r2SCAN+rVV10 run on Cu2ZnSnS4 (copper zinc tin sulfide) [I-42m, tetragonal], Fe substituting for Sn (Fe(Sn)), 1 in 4 finished: net magnetic moment of the simulation cell (spin only) = 4.022 μB, largest atomic spin magnetic moment = 3.586 μB
HSE06 run on MnTa2F12 (manganese tantalum fluoride) [P-1, triclinic], two-dimensional structure, 1 layer finished: VBM depth below vacuum = 9.00 eV